NiAl [Pm-3m], Au impurity, rich limits from the elemental reference phases or the onset of spontaneous vacancy formation, neglecting secondary compound phases; optB86b-vdW on r2SCAN geometries (remark: the same calculation in r2SCAN missed its lab check; this route is in doubt); equilibrium activation energy for diffusion by the Ni vacancy mechanism, relative to its most stable site (Ni-rich limit) 4.55 eV; equilibrium activation energy Q for diffusion via Ni vacancies in the Al-rich limit, measured from its lowest-energy site 2.39 eV
NiSi [Pnma], Ag impurity, rich limits from the elemental reference phases or the onset of spontaneous vacancy formation, neglecting secondary compound phases; PBEsol on r2SCAN geometries (remark: the same calculation in r2SCAN missed its lab check; this route is in doubt); equilibrium activation energy for diffusion by the Ni vacancy mechanism, relative to its most stable site (Ni-rich limit) 6.09 eV; equilibrium activation energy Q for diffusion via Si vacancies in the Ni-rich limit, measured from its lowest-energy site 2.27 eV; equilibrium activation energy Q for diffusion via Ni vacancies in the Si-rich limit, measured from its lowest-energy site 3.28 eV; equilibrium activation energy for diffusion by the Si vacancy mechanism, relative to its most stable site (Si-rich limit) 4.18 eV